Ba3CaLa2Nb2O12 in Pm by HSE06 hybrid DFT (remark: doubtful: the cell and its end members may not have kept one structure) → excess enthalpy over a mechanical mixture of C2/m Ba₂LaNbO₆ and C2/m Ca₂LaNbO₆ 19.49 meV/atom